First-principles data

Within SCAN, Ti4ZrN5 in R-3m, #166 (6 GPa) is found to have an electronic DOS in a window of about ±0.2 eV centered on the Fermi energy of 0.384 states/eV per atom.

Within MACE-MPA-0 (machine-learned potential), a two-dimensional structure of Sb2SSeTe (under an in-plane biaxial strain of +3%) (remark: without LO-TO splitting) is found to have a top zone-centre optical mode of 205 cm^-1.

Within DFT (PBE), Tm9Co5Si8 in Immm, #71 is found to have an enthalpy of formation of -0.73 eV/atom.

AlN in F-43m was studied in DFT (PBE), where its lattice parameter a equals 4.401 Å, its D_calc equals 3.194 g/cm3, its nearest-neighbor distance averaged over all atoms equals 1.906 Å, its shortest N–neighbor distance in the first coordination shell equals 1.906 Å and its longest N–X distance (X = first-shell neighbor) equals 1.906 Å. Measurements on it find a = 4.38 Å (zincblende). Measurements on AlN (P63mc) find a density of 3.3 g/cm³ (ceramic, 99% purity).